[the study of adsorption in HSE06+D4 (starting from r2SCAN's structures)] La2Pr2O4Se3 (space group Amm2), (100) surface: H adsorption energy (HSE06+D4) = 0.06 eV
[the study of adsorption in HSE06+D4 (starting from r2SCAN's structures)] Mg4Cu3As4 (space group P-42m), (001) surface: H adsorption energy (HSE06+D4) = -0.02 eV
[the study of adsorption in HSE06+D4 (starting from r2SCAN+rVV10's structures)] Br5InSeTi(001) (space group P2/m, monoclinic): H adsorption energy (HSE06+D4) = -0.07 eV